Calculated properties

Within r2SCAN, MgZnCd2Te4 (Cm) (-3% equibiaxial strain in (010)) (remark: without LO-TO splitting) is found to have a highest phonon wavenumber at q = 0 (without LO–TO splitting) of 269 1/cm.
Within MVS, PdAu2Sn4 (R-3m) (ε_[0001] = +1%, uniaxial) is found to have a density of states within about 0.2 eV of the Fermi energy of 0.375 states/eV per atom.